rev-vdW-DF2//r2SCAN+rVV10 predicts that the reaction O-AlMe(OiPr)* + NH3 → O-AlMe(NH2)* + iPrOH (co-reactant's ligand exchange; following O-H* + AlMe2(OiPr) → O-AlMe(OiPr)* + CH4; the grafted Al is bonded to one O and one OH of the surface) on α-cristobalite SiO2(101) with 4.9 single silanols per nm² (1.63 nm² cell) (remark: r2SCAN+rVV10 missed its lab check on barriers) has a ΔE‡ relative to the adsorbed reactants of 0.63 eV, a transition-state energy relative to the separated reactants of -0.15 eV and a reverse activation energy relative to the adsorbed products of 0.02 eV.